Calculations on an O atom (bonded to 1 In and 2 Zn; to 2 In and 2 Zn without the defect; 2.26 Å from the defect) at an O vacancy (charge +2; the missing O was bonded to 1 Ga and 3 Zn; nearest metals Zn at 1.7 Å, Zn at 2.4 Å, Ga at 2.4 Å, Zn at 3.0 Å and Ga at 3.3 Å) in In-Ga-Zn oxide (amorphous, 1:1:2 metal atomic ratio) with HSE06 on r2SCAN geometries (remark: such values missed their lab check; a learned potential made the glass; includes a lasting rearrangement of the glass) yield a C_Q (e²qQ/h) of ¹⁷O of 3.19 MHz.

Calculations on an O atom (bonded to 1 Ga and 2 Zn; 2.92 Å from the defect) at an O vacancy holding one H (charge -1; as H on metal; the missing O was bonded to 3 Ga; nearest metals Ga at 1.2 Å, Ga at 1.8 Å, Ga at 2.8 Å, Ga at 2.9 Å and Zn at 3.5 Å) in amorphous Ga-Zn-O with Ga:Zn = 2:1 with LAK on r2SCAN geometries (remark: such values missed their lab check; a learned potential made the glass; metals trap two of the electrons) yield a C_Q (e²qQ/h) of ¹⁷O of 4.01 MHz.

Calculations on an O atom (bonded to 1 In and 3 Zn; 3.51 Å from the defect) at interstitial H (charge +1; as a hydroxyl; nearest metals Zn at 2.4 Å, Zn at 2.4 Å, Zn at 2.6 Å, Zn at 2.6 Å and In at 2.6 Å) in amorphous In-Zn oxide (In:Zn = 1:3) with r2SCAN (remark: such values missed their lab check; a learned potential made the glass) yield a C_Q (e²qQ/h) of ¹⁷O of 2.22 MHz and an asymmetry η_Q of the quadrupole coupling tensor of 0.40.

With LAK on r2SCAN geometries, we obtain for an O atom (bonded to 3 Ga; 2.35 Å from the defect) at an O vacancy with one H 2.6 Å away (charge -1; as H on metal; the missing O was bonded to 4 Ga; the metals nearest to the vacant site are Ga at 1.5 Å, Ga at 1.8 Å, Ga at 2.3 Å, Ga at 2.3 Å and Ga at 3.3 Å) in non-crystalline Ga2O3 (remark: such values missed their lab check; a learned potential made the glass; metals trap two of the electrons) a C_Q (e²qQ/h) of ¹⁷O of -4.30 MHz.

Calculations on an O atom (bonded to 2 In and 2 Zn; to 1 In and 2 Zn without the defect; 3.04 Å from the defect) at interstitial H (charge -1; as a hydroxyl; nearest metals Zn at 2.5 Å, In at 2.6 Å, In at 2.6 Å, Zn at 2.7 Å and In at 2.9 Å) in amorphous In-Zn-O with In:Zn = 2:1 with r2SCAN (remark: such values missed their lab check; a learned potential made the glass; it may ionize in a larger cell; metals trap two of the electrons, and in HSE06 such forms are almost never as stable as charge +1; includes a lasting rearrangement of the glass) yield a C_Q (e²qQ/h) of ¹⁷O of 1.92 MHz and an asymmetry η_Q of the quadrupole coupling tensor of 0.35.

With LAK on r2SCAN geometries, we obtain for an O atom (bonded to 3 Ga; 3.16 Å from the defect) at an O vacancy (charge 0; the missing O was bonded to 3 Ga; nearest metals Ga at 1.4 Å, Ga at 1.8 Å, Ga at 2.2 Å, Ga at 3.4 Å and Ga at 3.4 Å) in amorphous In-Ga-O with In:Ga = 1:5 (remark: such values missed their lab check; a learned potential made the glass) a C_Q (e²qQ/h) of ¹⁷O of 3.82 MHz.

Calculations on an O atom (bonded to 2 Ga and 2 Zn; 3.13 Å from the defect) at interstitial H (charge -1; as a hydroxyl; nearest metals Zn at 2.4 Å, Ga at 2.4 Å, In at 2.7 Å, Zn at 2.8 Å and Zn at 2.8 Å) in In-Ga-Zn oxide (amorphous, 1:3:2 metal atomic ratio) with r2SCAN (remark: such values missed their lab check; a learned potential made the glass; metals trap two of the electrons, and in HSE06 such forms are almost never as stable as charge +1) yield a C_Q (e²qQ/h) of ¹⁷O of -3.16 MHz and an asymmetry η_Q of the quadrupole coupling tensor of 0.88.

With LAK on r2SCAN geometries, we obtain for an O atom (bonded to 2 Ga and 1 Zn; 3.69 Å from the defect) at an O vacancy holding one H (charge -1; as H on metal; the missing O was bonded to 1 In, 1 Ga and 2 Zn; nearest metals Ga at 1.8 Å, Zn at 2.1 Å, In at 2.4 Å, Zn at 2.7 Å and Ga at 3.2 Å) in In-Ga-Zn oxide (amorphous, 3:2:1 metal atomic ratio) (remark: such values missed their lab check; a learned potential made the glass; it may ionize in a larger cell; metals trap two of the electrons, and in HSE06 such forms are almost never as stable as charge +1) a C_Q (e²qQ/h) of ¹⁷O of 5.08 MHz.

Calculations on an O atom (bonded to 2 In and 3 Zn at 1.96 to 2.46 Å) in amorphous In-Zn-O with In:Zn = 1:2 (defect-free, melt-quenched sample 7) with HSE06 on r2SCAN geometries (remark: such values missed their lab check; a learned potential made the glass) yield a C_Q (e²qQ/h) of ¹⁷O of -2.17 MHz.

Calculations on an O atom (bonded to 1 In, 1 Ga and 1 Zn; 3.09 Å from the defect) at interstitial H (charge -1; as a hydroxyl; nearest metals Ga at 2.5 Å, Zn at 2.7 Å, Ga at 2.8 Å, Zn at 2.9 Å and In at 2.9 Å) in In-Ga-Zn oxide (amorphous, 1:3:6 metal atomic ratio) with r2SCAN (remark: such values missed their lab check; a learned potential made the glass; metals trap two of the electrons, and in HSE06 such forms are almost never as stable as charge +1; includes a lasting rearrangement of the glass) yield a C_Q (e²qQ/h) of ¹⁷O of 3.81 MHz and an asymmetry η_Q of the quadrupole coupling tensor of 0.67.

Calculations on an O atom (bonded to 2 Ga and 1 Zn; 4.00 Å from the defect) at an O vacancy (charge +2; the missing O was bonded to 2 In, 1 Ga and 1 Zn; nearest metals Zn at 2.2 Å, Ga at 2.3 Å, In at 2.5 Å, In at 2.5 Å and Ga at 3.2 Å) in In-Ga-Zn oxide (amorphous, 4:1:1 metal atomic ratio) with r2SCAN (remark: such values missed their lab check; a learned potential made the glass; includes a lasting rearrangement of the glass) yield a C_Q (e²qQ/h) of ¹⁷O of 5.01 MHz and an asymmetry η_Q of the quadrupole coupling tensor of 0.79.

With r2SCAN, we obtain for an O atom (bonded to 1 Ga and 2 Zn; 2.69 Å from the defect) at an O vacancy with one H 4.0 Å away (charge -1; as H on metal; the missing O was bonded to 2 Ga and 2 Zn; the metals nearest to the vacant site are Ga at 1.3 Å, Zn at 1.8 Å, Zn at 2.1 Å, Zn at 3.2 Å and Zn at 3.4 Å) in amorphous Ga-Zn oxide (Ga:Zn = 1:1) (remark: such values missed their lab check; a learned potential made the glass; metals trap two of the electrons) a C_Q (e²qQ/h) of ¹⁷O of 4.77 MHz and an asymmetry η_Q of the quadrupole coupling tensor of 0.55.

With HSE06 on r2SCAN geometries, we obtain for an O atom (bonded to 1 In, 1 Ga and 2 Zn; 3.28 Å from the defect) at an O vacancy holding two H (charge 0; as two H on metals; the missing O was bonded to 2 In and 2 Zn; nearest metals In at 2.1 Å, Zn at 2.3 Å, In at 2.4 Å, Zn at 2.6 Å and Zn at 3.7 Å) in In-Ga-Zn oxide (amorphous, 5:1:3 metal atomic ratio) (remark: such values missed their lab check; a learned potential made the glass) a C_Q (e²qQ/h) of ¹⁷O of -3.46 MHz.

With HSE06 on r2SCAN geometries, we obtain for an O atom (bonded to 4 In; 3.05 Å from the defect) at interstitial H (charge +1; as a hydroxyl; nearest metals In at 2.6 Å, In at 2.6 Å, In at 2.6 Å, Ga at 2.7 Å and In at 2.8 Å) in amorphous In-Ga-Zn oxide (In:Ga:Zn = 3:1:1) (remark: such values missed their lab check; a learned potential made the glass; includes a lasting rearrangement of the glass) a C_Q (e²qQ/h) of ¹⁷O of 1.99 MHz.

With LAK on r2SCAN geometries, we obtain for an O atom (bonded to 1 In, 1 Ga and 1 Zn; 3.71 Å from the defect) at interstitial H (charge -1; as a hydroxyl; nearest metals Ga at 2.5 Å, Ga at 2.7 Å, In at 2.7 Å, In at 2.7 Å and Zn at 2.8 Å) in amorphous In-Ga-Zn oxide (In:Ga:Zn = 1:4:1) (remark: such values missed their lab check; a learned potential made the glass; metals trap two of the electrons, and in HSE06 such forms are almost never as stable as charge +1; includes a lasting rearrangement of the glass) a C_Q (e²qQ/h) of ¹⁷O of 4.66 MHz.

With HSE06 on r2SCAN geometries, we obtain for an O atom (bonded to 1 In and 3 Zn; 3.38 Å from the defect) at an O vacancy holding one H (charge +1; as H on metal; the missing O was bonded to 1 In, 1 Ga and 2 Zn; nearest metals Zn at 1.8 Å, Zn at 1.9 Å, In at 2.2 Å, Ga at 2.3 Å and Zn at 3.4 Å) in In-Ga-Zn oxide (amorphous, 2:1:3 metal atomic ratio) (remark: such values missed their lab check; a learned potential made the glass) a C_Q (e²qQ/h) of ¹⁷O of 2.62 MHz.

With LAK on r2SCAN geometries, we obtain for an O atom (bonded to 1 In, 1 Ga and 2 Zn; 3.06 Å from the defect) at an O vacancy with one H 2.7 Å away (charge -1; as H on metal; the missing O was bonded to 1 In and 2 Zn; the metals nearest to the vacant site are Zn at 1.2 Å, Zn at 1.8 Å, In at 2.3 Å, Ga at 2.9 Å and Ga at 2.9 Å) in amorphous InGaZnO4 (remark: such values missed their lab check; a learned potential made the glass; metals trap two of the electrons, and in HSE06 such forms are almost never as stable as charge +1) a C_Q (e²qQ/h) of ¹⁷O of 1.48 MHz.

With LAK on r2SCAN geometries, we obtain for an O atom (of a hydroxyl; neighbours Zn at 1.95 Å (which has 4 O), Zn at 2.07 Å (4 O), Zn at 2.17 Å (4 O); H at 1.011 Å; 1.01 Å from the defect) at interstitial H (charge +1; as a hydroxyl; nearest metals Zn at 2.3 Å, Zn at 2.4 Å, Zn at 2.8 Å, Zn at 2.8 Å and Zn at 2.8 Å) in amorphous In-Zn-O with In:Zn = 1:5 (remark: such values missed their lab check; a learned potential made the glass) a C_Q (e²qQ/h) of ¹⁷O of -4.17 MHz and an asymmetry η_Q of the quadrupole coupling tensor of 0.50.

With LAK on r2SCAN geometries, we obtain for an O atom (bonded to 2 In and 1 Ga; 3.49 Å from the defect) at an O vacancy holding one H (charge +1; as H on metal; the missing O was bonded to 1 In and 2 Ga; nearest metals Ga at 1.9 Å, In at 2.3 Å, Ga at 2.5 Å, Ga at 2.8 Å and Ga at 3.5 Å) in amorphous In-Ga-O with In:Ga = 1:2 (remark: such values missed their lab check; a learned potential made the glass) a C_Q (e²qQ/h) of ¹⁷O of 4.61 MHz.

With r2SCAN, we obtain for an O atom (bonded to 1 In and 2 Ga at 1.84 to 2.12 Å) in In-Ga-Zn oxide (amorphous, 2:3:1 metal atomic ratio) (defect-free, melt-quenched sample 7) (remark: such values missed their lab check; a learned potential made the glass) a C_Q (e²qQ/h) of ¹⁷O of 5.61 MHz and an asymmetry η_Q of the quadrupole coupling tensor of 0.16.

Calculations on an O atom (bonded to 1 In and 2 Ga; to 2 In and 2 Ga without the defect; 2.52 Å from the defect) at an O vacancy (charge +2; the missing O was bonded to 3 Ga; nearest metals Ga at 2.2 Å, Ga at 2.5 Å, Ga at 2.6 Å, Ga at 2.8 Å and Ga at 3.1 Å) in amorphous In-Ga oxide (In:Ga = 2:1) with HSE06 on r2SCAN geometries (remark: such values missed their lab check; a learned potential made the glass; the structure isn't a minimum in HSE06) yield a C_Q (e²qQ/h) of ¹⁷O of 5.37 MHz.

With r2SCAN, we obtain for an O atom (bonded to 2 In and 1 Ga; to 3 In and 1 Ga without the defect; 2.70 Å from the defect) at an O vacancy holding two H (charge 0; as two H on metals; the missing O was bonded to 3 In; nearest metals In at 1.9 Å, In at 2.1 Å, In at 2.3 Å, In at 3.1 Å and Ga at 3.4 Å) in In-Ga-Zn oxide (amorphous, 2:1:1 metal atomic ratio) (remark: such values missed their lab check; a learned potential made the glass) a C_Q (e²qQ/h) of ¹⁷O of 3.77 MHz and an asymmetry η_Q of the quadrupole coupling tensor of 0.57.

With LAK on r2SCAN geometries, we obtain for an O atom (bonded to 4 Zn; 2.83 Å from the defect) at interstitial H (charge -1; as a hydroxyl; nearest metals Zn at 2.3 Å, Zn at 2.4 Å, Zn at 2.5 Å, In at 2.5 Å and Zn at 2.8 Å) in amorphous In-Ga-Zn oxide (In:Ga:Zn = 5:1:6) (remark: such values missed their lab check; a learned potential made the glass; it may ionize in a larger cell; metals trap two of the electrons, and in HSE06 such forms are almost never as stable as charge +1; the sign means little, as η is near 1) a C_Q (e²qQ/h) of ¹⁷O of -1.80 MHz.

Calculations on an O atom (bonded to 1 Ga and 2 Zn at 1.78 to 1.96 Å) in amorphous Ga-Zn-O with Ga:Zn = 1:2 (defect-free, melt-quenched sample 5) with HSE06 on r2SCAN geometries (remark: such values missed their lab check; a learned potential made the glass; the sign means little, as η is near 1) yield a C_Q (e²qQ/h) of ¹⁷O of -4.75 MHz.

With HSE06 on r2SCAN geometries, we obtain for an O atom (bonded to 3 In at 2.07 to 2.09 Å) in amorphous In-Ga-Zn oxide (In:Ga:Zn = 2:1:2) (defect-free, quenched sample 5) (remark: such values missed their lab check; a learned potential made the glass) a C_Q (e²qQ/h) of ¹⁷O of 3.48 MHz.

With HSE06 on r2SCAN geometries, we obtain for an O atom (bonded to 3 In and 1 Ga at 1.89 to 2.30 Å) in amorphous In-Ga-O with In:Ga = 1:1 (defect-free, melt-quenched sample 5) (remark: such values missed their lab check; a learned potential made the glass) a C_Q (e²qQ/h) of ¹⁷O of 2.35 MHz.

Calculations on an O atom (bonded to 3 In and 1 Zn; 3.32 Å from the defect) at an O vacancy (charge 0; the missing O was bonded to 4 In; nearest metals In at 1.9 Å, In at 1.9 Å, In at 2.3 Å, In at 2.4 Å and In at 3.8 Å) in amorphous In-Zn-O with In:Zn = 5:1 with HSE06 on r2SCAN geometries (remark: such values missed their lab check; a learned potential made the glass; it may ionize in a larger cell) yield a C_Q (e²qQ/h) of ¹⁷O of -3.30 MHz.

Calculations on an O atom (bonded to 3 Ga; 3.22 Å from the defect) at an O vacancy (charge +2; the missing O was bonded to 3 Ga; nearest metals Ga at 2.0 Å, Ga at 2.1 Å, Ga at 2.7 Å, Ga at 2.9 Å and Ga at 3.3 Å) in amorphous Ga-Zn-O with Ga:Zn = 5:1 with r2SCAN (remark: such values missed their lab check; a learned potential made the glass; includes a lasting rearrangement of the glass) yield a C_Q (e²qQ/h) of ¹⁷O of 5.71 MHz and an asymmetry η_Q of the quadrupole coupling tensor of 0.34.

With r2SCAN, we obtain for an O atom (bonded to 1 Ga and 2 Zn at 1.84 to 1.96 Å) in In-Ga-Zn oxide (amorphous, 1:2:1 metal atomic ratio) (defect-free, melt-quenched sample 8) (remark: such values missed their lab check; a learned potential made the glass) a C_Q (e²qQ/h) of ¹⁷O of 4.72 MHz and an asymmetry η_Q of the quadrupole coupling tensor of 0.88.

With LAK on r2SCAN geometries, we obtain for an O atom (neighbours Zn at 1.98 Å (which has 4 O), Zn at 2.02 Å (4 O), Zn at 2.10 Å (3 O), Zn at 2.16 Å (4 O), Zn at 2.30 Å (4 O); 2.86 Å from the defect) at an O vacancy (charge 0; the missing O was bonded to 4 Zn; nearest metals Zn at 1.5 Å, Zn at 1.5 Å, Zn at 1.9 Å, Zn at 2.4 Å and Zn at 3.4 Å) in amorphous Ga-Zn-O with Ga:Zn = 1:5 (remark: such values missed their lab check; a learned potential made the glass) a C_Q (e²qQ/h) of ¹⁷O of -1.68 MHz and an asymmetry η_Q of the quadrupole coupling tensor of 0.68.

Calculations on an O atom (bonded to 1 In and 3 Zn; 3.11 Å from the defect) at an O vacancy (charge +2; the missing O was bonded to 1 In and 2 Zn; nearest metals Zn at 1.9 Å, Zn at 2.2 Å, Zn at 2.6 Å, In at 3.0 Å and In at 3.4 Å) in In-Ga-Zn oxide (amorphous, 1:1:4 metal atomic ratio) with r2SCAN (remark: such values missed their lab check; a learned potential made the glass) yield a C_Q (e²qQ/h) of ¹⁷O of -1.75 MHz and an asymmetry η_Q of the quadrupole coupling tensor of 0.58.

With r2SCAN, we obtain for an O atom (bonded to 3 In; to 4 In without the defect; 2.75 Å from the defect) at an O vacancy (charge +2; the missing O was bonded to 4 In; nearest metals In at 2.2 Å, In at 2.4 Å, In at 2.7 Å, In at 2.7 Å and In at 3.3 Å) in amorphous In-Ga-O with In:Ga = 3:1 (remark: such values missed their lab check; a learned potential made the glass; includes a lasting rearrangement of the glass) a C_Q (e²qQ/h) of ¹⁷O of 4.02 MHz and an asymmetry η_Q of the quadrupole coupling tensor of 0.42.